Simulation summary

a-Ta2O5, reaction Ta-O + CH3OH → Ta-OCH3 + H-O of one molecule with one Ta-O bond, in the absence of the molecule, at one typical unreacted 2.03 Å bond, where the Ta to be attacked has 6 O ligands and the leaving O binds 3 Ta at 130° and 135° to that bond | r2SCAN+rVV10 (remark: a learned potential made the glass) | partial charge of the attacked tantalum from Bader analysis 3.02 e | QTAIM charge of the leaving O atom -1.29 e